Calculated properties

rVV10 gives ordered BiGaS0.5Te2.5 [R3m] a density of states within about 0.2 eV of the Fermi level of 0.317 states/eV per atom. optB88-vdW gives AlCa2Si [Amm2] (on the lattice of Ca2GaSi) a density of states within about 0.2 eV of the Fermi level of 0.343 states/eV per atom and a mean Fermi velocity of 3.906 10⁵ m/s. rev-vdW-DF2 predicts that In3NPAs [P3m1] (at 2 GPa) has a density of states within about 0.2 eV of the Fermi level of 0.117 states/eV per atom. DFT (PBEsol) gives Sr2AuSi [Amm2] a density of states within about 0.2 eV of the Fermi level of 0.561 states/eV per atom, a mean Fermi velocity of 3.561 10⁵ m/s, a shear modulus (Hill average) of 20.89 GPa, a Young's modulus (Hill average) of 53.99 GPa, a Drude plasma energy (mean over directions) of 2.849 eV and a resistivity times mean free path, ρλ (mean over directions) of 26.74 10⁻¹⁶ Ω m². DFT (PBEsol) predicts that Mo4Ta [R-3m] has a density of states within about 0.2 eV of the Fermi level of 0.471 states/eV per atom. LDA (VWN) gives LuGeS [P4/nmm] a density of states within about 0.2 eV of the Fermi level of 0.295 states/eV per atom. hybrid DFT (HSE06) gives SnIn2Rh2 [P-3m1] (-1.5% biaxial strain in the (0001) plane) a density of states within about 0.2 eV of the Fermi level of 0.322 states/eV per atom, an energy relative to the unstrained cell of 6.780 meV/atom and a mean in-plane stress, positive in tension of -3.834 GPa. BEEF-vdW gives InAgSc2 [Fm-3m] a density of states within about 0.2 eV of the Fermi level of 1.025 states/eV per atom and a mean Fermi velocity of 2.021 10⁵ m/s.